Computed values

At the RPBE//rev-vdW-DF2 level, the reaction SiH(CH3)3* → Si(CH3)3* + H* on Ir(111) precovered with 7.8 Si per nm² (1.03 nm² cell) (remark: the reactant is unbound in this method, so this means little) shows an activation barrier from the adsorbed reactant of 0.36 eV.
According to PBEsol on HSE06 geometries, N on O's site next to Y on Ge's site in alpha-quartz GeO2 [P3121] (charge 0, spin 1, about C1 symmetry) has a net spin on all the Ge atoms of 0.01 electrons, a net spin on all the N atoms of 1.78 electrons, a net spin on all the O atoms of 0.21 electrons and a net spin on all the Y atoms of -0.01 electrons.
According to ωB97M-V//ωB97X-D3(BJ), the product complex of the gas-phase protolysis Ni(Me-amd)2 + HI → Ni(Me-amd)I + HMe-amd (singlet; HMe-amd: N,N'-dimethylacetamidine, Me-amd: N,N'-dimethylacetamidinate) (remark: not checked against measurements) has an enthalpy at 298 K relative to the separated reactants of -160.4 kJ/mol.
At the r²SCAN level, Mn substituting for Co at the coincidence interface of B20 CoSi(001) with O-terminated α-quartz SiO2(0001) (one solute atom per 1.54 nm², matched at 8:7 surface cells, rotated by 0°, SiO2 strained by 2.9% and 1.8%) (remark: not checked against measurements; an idealized interface, with no sites tried inside the SiO2; the partner has distorted; r2SCAN probably overstates its magnetism; the host has moments that may be an artifact; the interface was relaxed in a higher electronic state; the conductor would break within itself first; the fracture surfaces are metastable; the bare oxygen-rich face may have a lower form) shows a free-surface segregation energy from a substitutional site in bulk CoSi (negative if bound) (solute on the CoSi fracture surface) of -1.19 eV.
According to r2SCAN molecular dynamics, the recoil ejection of O from the surface of pristine Ru(10-10) after an uptake of 6.5 O atoms nm⁻² (kick along the outward normal to the O atom, which has 3 O-Ru bonds to the surface and is outermost, 0.92 nm² cell at 0 K, one trajectory after a recoil of 6.101 eV) has a rise of the O (at 6.56 fs) of 0.53 Å, a rise of the O (at 14.88 fs) of 1.06 Å, a rise of the O (at 25.95 fs) of 1.56 Å, a rise of the O (at 39.97 fs) of 2.02 Å and a rise of the O (at 62.83 fs) of 2.55 Å.
According to RPBE//r2SCAN+rVV10, the etch step (*NH)2(*O)Si(OH) + HF(g) + H2O(g) → (*NH)2(*O)SiF + H2O(g) + H2O(g) (HF replacing OH, with H2O as the proton's relay) on a-Si2N2O (1.7 NH2 nm⁻², 3.4 OH nm⁻², 3.4 NH nm⁻²) (at the Si that starts bonded to O at 1.62, O at 1.66, N at 1.70 and N at 1.73 Å, whose 1.62 Å bond breaks, 1.18 nm² cell) (remark: r2SCAN+rVV10 missed its lab check on barriers; a higher saddle may lie on the way; its edge-sharing tetrahedra may be unusually reactive; one patch of a glass that a learned potential made; one site of one small amorphous model; the saddle may be that of another motion; the surface is metastable, as it has a lower form) has an activation barrier (from the adsorbed state) of 1.34 eV, a transition-state energy (relative to the separated reactants) of 0.49 eV, a reverse barrier (from the adsorbed products) of 0.87 eV and an overall barrier (largest rise from any state to a later one, desorption included) of 1.34 eV.
At the r2SCAN-D4//ωB97X-D3(BJ) level, the gas-phase dissociation GaMe2(iPr-amd) → GaMe(iPr-amd) + CH3 (iPr-amd: N,N'-diisopropylacetamidinato) (remark: not checked against measurements) shows a bond dissociation energy at 0 K of 3.06 eV.
At the ωB97M-V/SMD//B3LYP-D4 level, the reaction of HF2⁻ with SiF3-CH2F in water that breaks the Si-C bond (cluster model of an as-made or post-plasma low-k film) (3 further explicit waters, etchant at 1 mol/L, associative path) (remark: this method missed its lab check) shows a Gibbs energy barrier at 25 °C (largest rise from the reactants or any minimum reached first) of 95.4 kJ/mol, a log10 of the Eyring rate per bond in s⁻¹ (25 °C, 1 mol/L of etchant) of -3.9 and a log10 of the second-order Eyring rate constant per bond in L mol⁻¹ s⁻¹ (25 °C, dilute limit) of 1.2.
According to TASK, V_O defect in the interface region of HfO2 on GaAs(110) (0.0 Å into the GaAs from interface 1, the upper (110) face of GaAs against HfO2, at a site bonded to 1 Ga + 1 Hf) (remark: one site in one model; the same calculation in HSE06 missed its lab check) has an effective correlation energy U (charge +1) of -0.11 eV, an effective correlation energy U (charge 0) of 1.39 eV and an effective correlation energy U (charge -1) of 0.12 eV.
According to PBEsol, a 5-atom Al cluster on bare RuO2(110) (lowest form found, unreacted with the surface) (remark: the same calculation in r2SCAN+rVV10 missed its lab check; a larger cell may hold a lower, longer shape; rests on an intact structure that is metastable against reacting with the surface; the slab's magnetism may be an artefact; the flat form isn't level) has a binding energy per atom against isolated adatoms (positive if bound) of 0.22 eV, an energy to detach one atom as an isolated adatom of -0.01 eV, an energy per atom relative to the bulk metal of -0.96 eV, a binding energy per atom against free atoms (positive if bound) of 4.77 eV and an energy to split into adsorbed clusters of 3 and 2 atoms of -0.73 eV.
At the r²SCAN level, anatase TiO2:F (I41/amd) with F_O on 0.781% of O sites, 4.6×10²⁰ cm⁻³ (periodic array of neutral dopants, at the undoped r2SCAN lattice, no spin-orbit coupling) (remark: the same calculation in HSE06 missed its lab check) shows an optical effective mass (undoped host with as many electrons in rigid bands) of 0.771 m_e and a unscreened plasma energy (undoped host with as many electrons in rigid bands) of 0.904 eV.
According to r²SCAN, a Ga atom (bonded to 4 O; 2.93 Å from the defect) at an O vacancy with one H 4.1 Å away (charge -1; as H on metal; the missing O was bonded to 2 Ga and 1 Zn; the metals nearest to the vacant site are Zn at 1.3 Å, Ga at 1.4 Å, Ga at 2.5 Å, Ga at 3.3 Å and Ga at 3.7 Å) in amorphous gallium zinc oxide with an atomic Ga:Zn ratio of 2:1 (remark: such values missed their lab check; a learned potential made the glass; metals trap two of the electrons; includes a lasting rearrangement of the glass) has a quadrupole coupling C_Q of ⁷¹Ga of 17.5 MHz and a field-gradient asymmetry η of 0.46.
According to LAK on r2SCAN geometries, an O atom (bonded to 2 In and 2 Ga; 3.36 Å from the defect) at an O vacancy (charge 0; the missing O was bonded to 3 In and 1 Ga; nearest metals In at 1.7 Å, In at 2.0 Å, In at 2.4 Å, Ga at 2.4 Å and Ga at 3.4 Å) in amorphous indium gallium oxide with an atomic In:Ga ratio of 1:1 (remark: such values missed their lab check; a learned potential made the glass) has a quadrupole coupling C_Q of ¹⁷O of -2.03 MHz.
According to r²SCAN, Ti_In at the P core of the 90° Shockley partial dislocation in InP (indium phosphide) [F-43m] (Burgers vector 1/6⟨112⟩, line along ⟨110⟩, glide plane (111), core structure: glide set, with the double-period reconstruction, one defect per 16.7 Å of line) (remark: this method missed its lab check in Si) has a binding energy to the dislocation (positive if they attract, Fermi level 0.49 eV above the valence band) of 0.15 eV and a binding energy to the dislocation (positive if they attract, Fermi level 1.03 eV above the valence band) of 0.46 eV.
At the r2SCAN ΔSCF on r2SCAN+rVV10 geometries level, a Cl atom (bonded to Ta; Cl-Ta 2.32 Å; one of 2 alike) of intact adsorbed TaCl5 on hydroxylated monoclinic HfO2(-111), with 2.3 terminal OH and 2.3 bridging OH per nm² (coverage 0.76 per nm²) (remark: not checked against measurements; a bond of the surface opens) shows a core-level Cl 2p3/2 binding-energy shift (relative to Cl bonded to Ta in gaseous TaCl5, a mean over 5 such atoms) of -1.89 eV, an initial-state part of the Cl 2p3/2 shift (relative to Cl bonded to Ta in gaseous TaCl5, a mean over 5 such atoms) of -0.80 eV and a final-state (screening) part of the Cl 2p3/2 shift (relative to Cl bonded to Ta in gaseous TaCl5, a mean over 5 such atoms) of -1.09 eV.
According to r2SCAN+rVV10, the band of the rock of CH3 bonded to Ga and Mo (the lower in wavenumber of 2 such; one mode per cell) at the reacting site after the step GaMe3 → GaMe2* + Me* on uncovered (110) face of molybdenum (1.1 nm² cell) (remark: not checked against measurements; the product may have lower forms) has an infrared intensity (per cell, field normal to the surface) of 2.3 km/mol.
At the r²SCAN level, AlAs (F-43m) with Si on 3.12% of the Al sites (6.8×10²⁰ cm⁻³) (periodic array of neutral dopants, at the undoped r2SCAN lattice, no spin-orbit coupling) (remark: not checked against measurements) shows a Fermi level above the conduction band edge (undoped host with as many electrons in rigid bands) of 0.328 eV and a density of states at the Fermi level (undoped host with as many electrons in rigid bands) of 3.6e+21 per eV per cm³.
At the DD-r2SCAN level, C on Si's site next to a vacancy of N in beta-Si3N4 [P63/m] (on the N site with 3 Si neighbours at a mean 1.74 Å, net spin 0 μB at charge -1 and 1 μB at charge -2, in a metastable form at charge -1) (remark: such barriers missed their lab check, and real ones can be far lower) shows a classical capture barrier from the configuration-coordinate curves (electron capture at charge -1) of 0.94 eV and a Marcus capture barrier (electron capture at charge -1) of 0.82 eV.
According to r2SCAN+rVV10, a (001)-oriented ferroelectric PbZr0.5Ti0.5O3 film (P4mm) sandwiched between short-circuited TiN(001) electrodes (16 cation planes thick, ending in (Zr,Ti)O2 below and PbO above, ordered alloy, rock-salt TiN strained to fit the film, abrupt single-domain model, polarized away from the top interface, planes counted from the interface that the polarization points away from) (remark: not checked against measurements; the electrode is strained by up to 5.5%) has a density of states at the Fermi level in cation plane 13 of 0.027 per eV per cation, a density of states at the Fermi level in cation plane 14 of 0.66 per eV per cation, a density of states at the Fermi level in cation plane 15 of 0.028 per eV per cation and a density of states at the Fermi level in cation plane 16 of 0.30 per eV per cation.
At the PBEsol level, the band of the Ga-O stretch of OH bonded to Ga and In (2 modes per cell) at the reacting site after the step O-GaMe2* + H2O → O-GaMe(OH)* + CH4 (earlier: GaMe3 binds at O-H and loses Me as CH4) on a-InGaZnO4 terminated by OH at an areal density of 6.9 nm⁻² (1.2 nm² cell) (remark: such values missed their lab check in r2SCAN+rVV10; one small patch, and a learned potential made the glass; the product may have lower forms) shows a harmonic wavenumber (intensity-weighted mean) of 515 cm-1.
At the r2SCAN on HSE06 geometries level, the Mo_{In}–F_{i} pair in cubic indium oxide (charge 0, spin 1, on the In site with 6 O at a mean 2.19 Å, about C1 symmetry, nucleus: In with 6 O at 2.13 to 2.22 Å, 3.35 Å from the atom with the most spin) shows a net spin on the atom (in its Voronoi cell) of 0.007 electrons.
According to HISS, Al on Si's site with added H near the interface of nitrided SiO2 on 4H-SiC(11-20) (2.1 Å into the 4H-SiC from interface 1) (remark: one site in one model; the passivant doesn't stay bonded at the defect; its depth differs with its charge; not checked against measurements) has a binding energy (positive if bound) relative to a free H atom (charge -1 before and after) of -0.35 eV.
At the RPBE level, Ni at the coincidence-lattice interface between Ir(111) and Si-terminated 3C-SiC(111) (one solute atom per 0.77 nm², matched at 4:3 surface cells, rotated by 30°, SiC strained by 1.9% and 1.9%) (remark: the same calculation in r2SCAN missed its lab check; an idealized interface, with no sites tried inside the SiC; the conductor would break within itself first) shows a Rice-Wang change in the work of separation per solute atom (negative if embrittling) (solute on the Ir fracture surface) of 0.13 eV.
According to HSE06, In on Sn's site in rutile SnO2 [P42/mnm] (charge +1, spin 1, about C2v symmetry, nucleus: Sn with 6 O at 2.00 to 2.17 Å, 2.17 Å from the atom with the most spin, mean of 2 alike) has a net spin on the atom (in its Voronoi cell) of -0.006 electrons, a net s spin on the atom (in its PAW sphere) of -0.003 electrons, a net p spin on the atom (in its PAW sphere) of -0.006 electrons, a net d spin on the atom (in its PAW sphere) of -0.003 electrons and a net f spin on the atom (in its PAW sphere) of 0.001 electrons.
At the rev-vdW-DF2//r2SCAN+rVV10 level, the ligand transfer Cl* + Ga(CH3)3 → CH3* + GaCl(CH3)2, which hands CH3 to a top Cu atom (originally bonded to 3 Cl) on (110) CuCl (1.60 nm² cell) (remark: not checked against measurements; other bonds change too; the whole slab distorted, so it may not be the real surface) shows a reaction energy (from the separated reactants to the adsorbed products, before desorption) of -0.36 eV.
According to HSE06 (relaxed in HSE06), one F atom replacing one O atom in amorphous In-Ga-Zn oxide (In:Ga:Zn atomic ratio 4:2:3) (mean over sites) (remark: a learned potential made the glass; not checked against measurements; some of the neutral vacancies are shallow in r2SCAN, and may ionise in a larger cell) has a Fermi level, counted upwards from the conduction band minimum, at which the ion takes two electrons and parts into a neutral O vacancy and a distant ion (charge +1) of 0.62 eV.
According to r²SCAN, an O atom (neighbours Ga at 1.83 Å (which has 4 O), Ga at 1.85 Å (3 O), Ga at 2.02 Å (5 O); 3.01 Å from the defect) at an O vacancy (charge +1; the missing O was bonded to 3 Ga; nearest metals Ga at 1.9 Å, Ga at 2.0 Å, Ga at 2.4 Å, Ga at 2.9 Å and In at 3.7 Å) in amorphous indium gallium oxide with an atomic In:Ga ratio of 1:5 (remark: a learned potential made the glass; this form is never the stable one in HSE06) has a net s spin on the atom (in its PAW sphere) of 0.004 electrons and a net p spin on the atom (in its PAW sphere) of 0.044 electrons.
According to ωB97M-V/C-PCM//B3LYP-D4, the aqueous cleavage of the Si-O bond of Si(CH3)2(OH)-OSi(OH)3 (a cluster model of a low-k organosilicate) by F⁻ (3 further explicit waters, etchant at 1 mol/L, associative path) (remark: this method missed its lab check; no saddle was found, so a constrained structure stands in for it; in ωB97M-V/SMD it lies below a neighboring minimum, so is no barrier from that side) has a Gibbs energy of the first transition state relative to the separated reactants (Si-F forms, 25 °C) of 44.8 kJ/mol.
At the rev-vdW-DF2 level, the reaction Pt(MeCp)(CH3)3* + H* → Pt(MeCp)(CH3)2* + CH4* on Pt(111) (remark: this method missed its lab check) shows an activation barrier from the separately adsorbed reactants of 1.22 eV.
According to r2SCAN on PBEsol geometries, a-Ta60Al15C25 (melt-quenched) (remark: a learned potential made the glass) has a rough share of the projected density of states at the Fermi level (on Ta) of 94 %, a rough share of the projected density of states at the Fermi level (on Al) of 2 % and a rough share of the projected density of states at the Fermi level (on C) of 4 %.
According to r²SCAN, the C_{O} defect in alpha-alumina [R-3c] has a Bader charge of the C atom (defect charge +6) of 2.39 e and a Bader charge of the C atom (defect charge +5) of 1.73 e.
According to r2SCAN on HSE06 geometries, the N_{Si}–Se_{Si} pair in diamond cubic silicon (charge 0, spin 1/2, about C3v symmetry, nucleus: Si with 3 Si at 2.33 to 2.35 Å and 1 Se at 2.42 Å, with the most spin, mean of 3 alike) (remark: the cell is far too small for this state; sensitive to the k-mesh) has a net spin on the atom (in its Voronoi cell) of 0.062 electrons.